{"compound": "interstitial H in amorphous In-Mg-Zn oxide (In:Mg:Zn = 3:1:2)", "system": "mean over sites", "method": "DD-PBE0", "remark": "a learned potential made the glass; not checked against measurements", "(+1/-1) CTL below the CBM (hydridic H only at charge -1) [eV]": -0.66}
{"compound": "interstitial O in amorphous In-Ga-Zn-O with an In:Ga:Zn atomic ratio of 1:2:1", "system": "at a site where it rests at charge 0 as a peroxide ion, with O bonded to Ga at 1.93 Å, Zn at 1.99 Å, and O bonded to Ga at 1.84 Å", "method": "HSE06 (relaxed in HSE06)", "remark": "a learned potential made the glass; not checked against measurements, and a related check on crystals missed; the RPA puts such levels lower in energy; one site in one model", "(0/−2) transition level below the conduction band [eV]": 1.19}
{"compound": "oxygen vacancy in amorphous In–Ga–O (In:Ga = 1:1)", "system": "180-atom sample no. 2", "method": "DD-PBE0", "remark": "a learned potential made the glass; not checked against measurements", "+2/0 transition level depth below the conduction band edge, from the global-minimum site of each charge state [eV]": 0.17}
{"compound": "interstitial O in amorphous InGaZnO4", "system": "at a site where it rests at charge 0 as a peroxide ion, with O bonded to Ga at 2.04 Å, Zn at 2.16 Å, In at 2.27 Å, and O bonded to Ga at 2.06 Å, Ga at 2.15 Å, In at 2.42 Å", "method": "DD-PBE0", "remark": "a learned potential made the glass; not checked against measurements, and a related check on crystals missed; one site in one model; includes a lasting rearrangement of the glass", "(0/−2) transition level below the conduction band [eV]": 1.39}
{"compound": "interstitial O in amorphous In-Ga-Zn-O with an In:Ga:Zn atomic ratio of 3:2:1", "system": "at a site where it rests at charge 0 as a peroxide ion, with O bonded to In at 2.28 Å, In at 2.43 Å, In at 2.49 Å, and O bonded to In at 2.14 Å, In at 2.20 Å, In at 2.43 Å", "method": "HSE06", "remark": "a learned potential made the glass; not checked against measurements, and a related check on crystals missed; the RPA puts such levels lower in energy; one site in one model", "(0/−2) transition level below the conduction band [eV]": 1.34}
{"compound": "O-site N in amorphous Ga-Zn mixed oxide ([Ga]:[Zn] = 1:1)", "system": "mean over sites", "method": "HISS", "remark": "a learned potential made the glass; not checked against measurements, and a related check on crystals missed; a single hole may be bound too weakly", "(+1/0) donor level below the conduction band [eV]": 2.16, "(0/−1) acceptor level below the conduction band [eV]": 1.53, "(+1/0) donor level above the valence band [eV]": 1.70, "(0/−1) acceptor level above the valence band [eV]": 2.34}
{"compound": "single H substituting for one O in amorphous Sn–Zn oxide of composition Sn:Zn = 1:2", "system": "mean over sites", "method": "DD-PBE0", "remark": "a learned potential made the glass; not checked against measurements; some of its traps are shallow in r2SCAN, and may ionise in a larger cell", "(+1/−1) transition level below the conduction band [eV]": -0.14, "E_C − ε(+1/-1) after any downhill hop in each charge state [eV]": -0.26}
{"compound": "O-site Cl in amorphous Ga-Zn mixed oxide ([Ga]:[Zn] = 1:2)", "system": "mean over sites", "method": "HSE06 (relaxed in HSE06)", "remark": "a learned potential made the glass; not checked against measurements; some of its traps are shallow in r2SCAN, and may ionise in a larger cell", "(+1/−1) transition level below the conduction band [eV]": -0.35}
{"compound": "2H-MoS2", "space_group": "P6_3/mmc", "system": "K_{Mo} defect", "method": "DD-RSH-CAM", "remark": "not converged with the cell's size; a lower state may be missing", "(−1/−2) double acceptor level below the conduction band [eV]": 0.74}
{"compound": "a-In-W-O (In:W = 14:1) containing an H_i defect", "system": "156-atom sample no. 4", "method": "DD-PBE0", "remark": "a learned potential made the glass; not checked against measurements", "E_c − E(+1/-1) between the ground-state sites of the two charge states (q = -1: hydride only) [eV]": -0.89, "+1/-1 transition level depth below the conduction band edge, from the global-minimum site of each charge state [eV]": -0.42}
{"compound": "Si on B's site beside an adatom of H in free-standing monolayer h-BN", "method": "r²SCAN+rVV10", "remark": "the carrier is lower when delocalised; the conduction band edge is a weakly bound state; such values missed their lab check", "(+1/0) donor level below the conduction band [eV]": 6.89}
{"compound": "Cl on O's site in amorphous Ga-Zn oxide (Ga:Zn = 5:1)", "system": "at an O site originally bonded to Ga at 1.81 Å, Ga at 1.92 Å, Zn at 2.02 Å", "method": "HISS", "remark": "a learned potential made the glass; not checked against measurements; one site in one model; the ion has left its site, so it's more like an interstitial near a neutral vacancy; includes a lasting rearrangement of the glass", "(+1/−1) transition level below the conduction band [eV]": 0.00}